We ran GGA-PBEsol on BiGaCdSe (R3m, rhombohedral) and found that its ΔH<sub>f</sub> is -0.2 eV per atom.
We ran WC on K<sub>2</sub>CsF<sub>3</sub> (P-3m1, trigonal) and found that its m<sub>e</sub>* is 0.46 mₑ.
When Zn<sub>2</sub>MgSeTe<sub>2</sub> (Imm2, orthorhombic) is calculated with rev-vdW-DF2, the computed bandgap energy is 1.1 eV.
When LaKGeF<sub>6</sub> (P3, trigonal) is calculated with r²SCAN, the direction-averaged hole mass m<sub>h</sub> (harmonic mean) is 2.736 mₑ, the G<sub>VRH</sub> is 22.99 GPa, the polycrystalline Young's modulus (Hill) is 58.10 GPa, the elastic stiffness c11 is 73.65 GPa and the elastic stiffness c12 is 25.92 GPa.
We ran HSE on NiIrSc<sub>2</sub> (Cmmm, orthorhombic) and found that its electronic density of states near the Fermi level (within about 0.4 eV) is 0.395 states/eV per atom.
We ran HSEsol on Ga<sub>2</sub>Al<sub>2</sub>In<sub>3</sub>SbAs<sub>6</sub> (Cm, monoclinic) and found that its m<sub>e</sub>* is 0.06 mₑ.
We ran r²SCAN on Mg<sub>2</sub>Si<sub>3</sub>GeO<sub>10</sub> (P-1, triclinic) and found that its m<sub>e</sub>* is 0.43 mₑ.
When Cu (-2% uniaxial strain along [001]) is calculated with r2SCAN+D3(BJ)-ATM, the ρλ figure of merit for basal-plane transport is 6.476 10⁻¹⁶ Ω m², the ρ × λ parallel to the c axis is 6.565 10⁻¹⁶ Ω m², the strain energy is 0.693 meV atom⁻¹ and the longitudinal stress in uniaxial tension (+) or compression (−) is -1.153 GPa.
We ran HISS on CdMg<sub>2</sub> (C2/c, monoclinic) (on the lattice of Mg2Rh) and found that its computed bandgap energy is 0.0 eV.
We ran GGA-PBEsol on SnGe<sub>4</sub> (C2/m, monoclinic) and found that its volume is 25 Å3/atom.
We ran GGA-PBEsol on Y<sub>4</sub>CNO<sub>2</sub> (I4/mmm, tetragonal) and found that its elastic stiffness c33 is 358.8 GPa, its elastic stiffness c44 is 105.9 GPa, its Poisson's ratio (Voigt–Reuss–Hill average) is 0.206, its aggregate compressional wave velocity V<sub>P</sub> is 7.234 km/s, its v<sub>t</sub> (polycrystal) is 4.402 km/s and its elastic-constant Debye temperature T<sub>D</sub> is 596.7 K.
When AgInTe2 (I-42m) (-1% biaxial strain in the (110) plane) is calculated with DD-r2SCANH, the computed E<sub>g</sub>^dir is 1.923 eV. Experiment gives unstrained AgInTe2 (I-42d) a smallest direct gap of 1.12 eV (300 K, absorption).